First-principles data

1. Ba2CaGa [Cmmm]: DFT-r2SCAN volume 46.0 Å³ per atom
2. Ag2Ba3 [I4/mmm]: isotropic Eliashberg theory in PBEsol superconducting temperature by isotropic Eliashberg theory 0.6 K
3. Na3PO4 [I-42m]: r2SCAN, of the electrons alone, at long wavelengths birefringence 0.009, refractive index 1.480; vs experiment: Na3PO4 (P-421c): refractive index 1.493 (at 589 nm, least principal value)
4. CuYOSe [R-3m]: DFT (LDA) magnetic moment 0.00 μB per atom